- trigonal Te, under uniaxial strain of -4.5% in the [1-100] direction: PET-OMat-S+D3(BJ) (machine-learned potential) lowest Γ-point phonon frequency excluding acoustic modes (imaginary reported as negative) 77.53 cm⁻¹
- CdSiN2 (R3m, no. 160), +1% biaxial strain parallel to (0001), zero out-of-plane strain: DFT-PBEsol lowest Γ-point phonon frequency excluding acoustic modes (imaginary reported as negative) 117.5 cm⁻¹